formula	space group	system	theory	remark	magnetic moment [Bohr magnetons per atom]	measured
tetragonal Ni4Mn	No. 139	-	PBE	-	1.14	Ni0.8Mn0.2 (alloy): saturation moment per atom 0.43 μB (96 K, at elevated temperature, not extrapolated to 0 K, magnetization)
Heusler FeCo2In	Fm-3m	-	PBE	-	1.27	-
trigonal Pd21Cr2Ti5	No. 164	-	PBE	-	0.20	-
rhombohedral TlDySeTe	No. 160	-	PBE	-	1.21	-
rhombohedral MoV3O6	No. 146	lattice parameters set to Nb3MoO6 values	r2SCAN+rVV10	doubtful	0.31	-
monoclinic Al3CoIr2	No. 12	under uniaxial strain of -2.4% in the [010] direction	PBEsol	-	0.05	-
orthorhombic In4Fe2Lu5	No. 55	-	PBE	-	0.22	-
Fe2CoNi	I-4m2	+2.4% uniaxial strain along [110], other dimensions held	PBEsol	-	1.83	-